With r²SCAN, we obtain for TiNiGe in P3m1 a ρ_calc of 6.82 g/cm³, an energy relative to competing phases of 28 meV per atom, a cohesive energy of 5.13 eV/atom and a total density of states (TDOS) at E_F of 0.08 per eV per atom. Measurements on TiNiGe (NiTiSi type, Pnma) find a density of 7.11 g/cm³ (293 K, X-ray density, X-ray diffraction).
Calculations on HfTa2O7 in Cm with r2SCAN+rVV10 yield a volume of 14.0 A^3/atom.
With a fit to the RPA's screening (on r2SCAN's bands), we obtain for SrGa2GeSiO8 in P21/c an inverse screening length μ of 1.34 Å⁻¹.
With r2SCAN+U, we obtain for FeO2 in I-42d a B_0 of 21 GPa.
With r²SCAN, we obtain for Mn3Te4 in P-43m a G of 6 GPa and a Young's modulus of 16 GPa.
Calculations on CdNi3XeO8 in R-3m with r2SCAN+U yield a volume of 14.3 A^3/atom.
Calculations on NiIrCl5 in Immm with r2SCAN+U+rVV10 yield a largest atomic magnetic moment of 1.69 μ_B, a J_s of 0.02 T, a magnitude of the spin polarization at the Fermi level of 75 % and a FM stabilisation energy against the most favourable competing order of -7 meV per magnetic atom.
Calculations on MnZrO3 in P63cm with r2SCAN+U yield a B_0 of 173 GPa.
With HSE06, we obtain for NH4CuF3 in Fdd2 a theoretical band gap E_g of 4.41 eV.
Calculations on InSbSe3 in P21/m with r2SCAN+rVV10 yield a net magnetization of 0.00 μB/atom.
Calculations on the TiMnRu2 (110) surface in Fm-3m with r²SCAN yield an electron work function of 4.56 eV.
With r2SCAN+rVV10, we obtain for GeSb2S4 in R-3m a G of 26 GPa and a Young's modulus of 65 GPa.
With r²SCAN, we obtain for CoTe in C2/m a B_0 of 23 GPa.
Calculations on Mg2In5Sb7 in Imm2 with r2SCAN+rVV10 yield a volume of 34.3 A^3/atom.
With r²SCAN, we obtain for NaCo2Se2 in I4/mmm a volume of 19.1 A^3/atom.
With PET-MAD, harmonic, on a structure that the potential relaxed and DFT didn't, we obtain for HfNb2O5 in P-1 a minimum optical mode frequency at Γ from a machine-learning force field (MLFF, imaginary modes negative) of 39 cm-1, a highest Γ-point phonon frequency without LO-TO splitting (machine-learning potential) of 872 cm-1, a lowest vibrational wavenumber among modes that double the unit cell (machine-learned force field, negative when imaginary) of 19 cm-1, a MLIP minimum phonon frequency ω_min (negative if imaginary, otherwise 0) of 0 cm-1, a maximum phonon frequency (machine-learning potential) of 974 cm-1 and an average vibrational frequency calculated with a machine-learned force field of 328 cm-1.
With r2SCAN+rVV10, we obtain for In4Sb3As in P-43m a G of 23 GPa and a Young's modulus of 60 GPa.
Calculations on the CaBe5P4 (21-30) surface in P63mc with r²SCAN yield a surface energy γ of 0.64 J m-2.
Calculations on FeO in P21/c with r2SCAN+U yield a formation energy per atom of -1.38 eV/atom. In the lab, FeO (Fm-3m) shows a formation enthalpy of -65.7 kcal/mol (298 K).
With r²SCAN, we obtain for Y2CoVN4 in P-1 a theoretical E_g (direct) of 0.42 eV.
Calculations on Y2MgCo5Ni4 in R3m with PBEsol yield a theoretical band gap E_g of 0.00 eV.
Calculations on TiV2Al in F-43m with PBEsol yield a G of 34.4 GPa and a Young's modulus of 96 GPa.
Calculations on Ta2NiO4Se2 in Pmm2 with PET-OMat, harmonic, on a structure that the potential relaxed and DFT didn't yield a minimum optical mode frequency at Γ from a machine-learning force field (MLFF, imaginary modes negative) of -2216 cm-1 and a highest Γ-point phonon frequency without LO-TO splitting (machine-learning potential) of 4462 cm-1.
With r²SCAN, we obtain for Hf6V2Ge in P-6m2 (no spin) a volume of 19.6 A^3/atom.
Calculations on TmSc3O6 in Ibca with r²SCAN yield a formation energy per atom of -3.88 eV/atom.
Calculations on CaSiAs2S6 in P1 with r²SCAN yield a volume of 26.0 A^3/atom.
Calculations on Ba2MnAlN3 in P-1 with r²SCAN yield a volume of 16.9 A^3/atom.
Calculations on AlSnF7 in Cmcm with HSE06 yield a theoretical band gap E_g of 5.01 eV.
With r²SCAN, we obtain for Li3Pt4H12 in Im-3m a net magnetization of 0.00 μB/atom.
With r²SCAN, we obtain for LaNbO4 in P3121 a formation energy per atom of -3.22 eV/atom.
Calculations on K5TiVOF12 in Cm with derived from DFT (r2SCAN) yield a r²SCAN bandgap before the G₀W₀ correction of 1.78 eV.
With r²SCAN, we obtain for Mo16Co13Si19 in Amm2 a formation energy per atom of -0.40 eV/atom.